| Crystal | Space group | System | Theory | Remark | Result |
|---|---|---|---|---|---|
| LaN3O9 | P21/c, #14 | - | r2SCAN+rVV10 | - | exfoliation energy 13.7 meV/Å²; exfoliation energy 17 meV/atom; layer ionisation energy 8.56 eV; layer electron affinity 4.67 eV; layer thickness between outermost nuclei 9.61 Å |
| SrRhTeO6 | P-31c | (10-12) surface, ending in 4 O over RhTe | r2SCAN meta-GGA | - | work function 5.52 eV |
| SnBiSbO6 | P-31c, #163 | antimony vacancy | r2SCAN with HSE06 band edges | - | transition level above valence band (0/-2) 0.95 eV; transition level below conduction band (0/-2) 2.49 eV; transition level above valence band (-2/-3) 1.17 eV; transition level below conduction band (-2/-3) 2.28 eV; transition level above valence band (-3/-5) 1.46 eV; transition level below conduction band (-3/-5) 1.98 eV |
| Y8Si11(011) slab | Imm2, #44 | terminated by YSi over Si | r2SCAN meta-GGA | - | work function 3.36 eV |
| Sc6IrO12 | R-3 | (10-11) surface, ending in 2 O over Sc, from the bulk band edges | HSE06 hybrid DFT | - | electron affinity 5.44 eV |
| Lu4Ba3O9(01-12) slab | R32, #155 | terminated by O over Ba, from the bulk band edges | HSE06 hybrid DFT | - | ionization potential 4.95 eV |
| monoclinic HfO2 | - | strontium incorporated on the hafnium sublattice adjacent to calcium incorporated on the hafnium sublattice | HSE06 hybrid DFT | the host may rearrange around Ca_Hf–Sr_Hf(-2); the host may rearrange around Ca_Hf(0) | binding energy (positive if they attract) (Ca_Hf(0) + Sr_Hf(-2) → Ca_Hf–Sr_Hf(-2)) 1.17 eV |
| alpha-PbO2-type GeO2(021) slab | Pbcn, #60 | terminated by O over O and Ge | r2SCAN meta-GGA | - | filled surface states above valence top 0.32 eV; tensile surface stress averaged over directions 0.7 N/m |
| β-Al2Ca3N4 | - | calcium vacancy, 4e (0, 0.1, 0.25) | r2SCAN with HSE06 band edges | - | unpaired electrons (charge -1) 1; unpaired electrons (charge -2) 0.00 |
| BaNdGaO4 | P212121 | Ba vacancy, in the growth that favours it most | r2SCAN with HSE06 band edges | further charges may be stable | formation energy with Fermi level in mid gap 0.52 eV |
| 3C-SiC | F-43m, #216 | copper incorporated on the carbon sublattice | HSE06 hybrid DFT | further charges may be stable | zero phonon line (hole capture at charge +2) 1.17 eV; relaxation energy (hole capture at charge +2) 0.72 eV; mean phonon energy (hole capture at charge +2) 52 meV; classical barrier to nonradiative capture (hole capture at charge +2) 0.07 eV |
| orthorhombic MoO3 | - | oxygen vacancy, Wyckoff position 4c at (0.23, 0.25, 0.03) | HSE06 hybrid DFT | further charges may be stable | emission width at 300 K (hole capture at charge +1) 0.54 eV |
| HfSe3(100) slab | P21/m, #11 | terminated by Se over Se and Hf, from the bulk band edges | r2SCAN+rVV10 | - | ionization potential 5.23 eV |
| Cd4Te3Se | P-43m | In on Cd's site, in the growth that favours it most | r2SCAN+rVV10 with HSE06 band edges | - | formation energy with Fermi level in mid gap -0.13 eV |
| Cu6BaAs2(001) slab | P4/mmm, #123 | terminated by a half-occupied layer of Ba over As | r2SCAN meta-GGA | - | work function 1.35 eV |
| hexagonal BN | P63/mmc, #194 | beryllium hopping between interstitial positions, charge state +2 | HSE06 hybrid DFT | - | migration barrier (within the (0 0 1) plane) 0.34 eV |
| zincblende GaP | - | zinc incorporated on the gallium sublattice adjacent to oxygen incorporated on the phosphorus sublattice | HSE06 hybrid DFT | - | net spin moment (charge 0) 0 μB; net spin moment (charge -2) 0 μB |
| InGeTe3 | R-3, #148 | fluorine incorporated on the tellurium sublattice, at the defect's most favorable μ limit | r2SCAN+rVV10 with HSE06 band edges | - | formation energy with Fermi level in mid gap 0.95 eV |
| Ca4GaNbO8 | P21/c | (001) surface, ending in O over O and CaO, from the bulk band edges | r2SCAN meta-GGA | - | ionization potential 5.71 eV |
| UPb2S4I | C2/m, #12 | - | r2SCAN+rVV10 | - | layer spacing in the crystal 4.51 Å; shortest contact between layers 3.49 Å |
| Al3Gd(10-11) slab | R-3m, #166 | terminated by a half-occupied layer of GdAl over Gd | r2SCAN meta-GGA | - | work function 3.31 eV |
| Sc0.75Ga0.25TaO4 | P2/c, #13 | random substitutional alloy | HSE06 hybrid DFT | - | calculated band gap with spin-orbit coupling 5.46 eV; calculated least direct gap 5.70 eV; calculated gap bowing 1.57 eV |
| InCdAgSe3 | Cm, #8 | indium-on-cadmium antisite defect | DD-RSH-CAM | - | transition level above valence band (+1/0) 1.08 eV; transition level below conduction band (+1/0) 0.01 eV |
| Ga2ZnIrBa(101) slab | P4/mmm, #123 | terminated by BaIrGa over ZnGa | r2SCAN meta-GGA | - | work function 3.05 eV |